DFT results

PBEsol predicts that indium monosulfide (Fm-3m) (at 1.5 gigapascals) has a N(E) within ~0.2 eV of EF of 0.473 states/eV per atom and an avg. Fermi velocity vF of 8.158 10⁵ m/s.
PBEsol gives hexagonal yttrium disilicide (under uniaxial strain of +1% in the [0001] direction) a computed electronic band gap of 0.00 eV. When unstrained YSi2 (phase not stated) is measured, the band gap is 0 eV (metallic, no gap).
optB88-vdW predicts that Zn2SbTi3O8 (R-3m) (ε_biax = +2% in the (10-10) plane) has a N(E) within ~0.4 eV of EF of 0.372 states/eV per atom.
HSE06+D3 predicts that C8H20Cu2I2N4S4 (P-1) (ε_biax = +0.75% in the (010) plane) has a computed minimum direct energy gap of 3.317 eV.